Simulation summary

When the band of the Si-O stretch of OH bonded to Si (mixed with the motion of the slab's own bonds; 2 modes per cell) at the reacting site after the step O-HfI3* + H2O → O-HfI2(OH)* + HI (earlier: HfI4 binds at O-H and loses I as HI) on Q³ α-cristobalite SiO2(101) surface (4.9 SiOH nm⁻²) (1.6 nm² cell) is calculated with rev-vdW-DF2 (remark: the product may have lower forms), the mean internuclear distance r of the bonds taking part in the stretch is 1.631 Å.